1. Li₂Se₄SnSr [I4̄2m]: evGW0 computed band gap E_g 3.48 eV
2. Ge₂Se₃ [R3̄m]: r2SCAN+rVV10 theoretical density 5.74 g/cm³, signed distance to the hull of all other phases (positive above) 75 meV atom⁻¹, energy of cohesion 3.45 eV atom⁻¹, total DOS at the Fermi energy 0.44 per eV per atom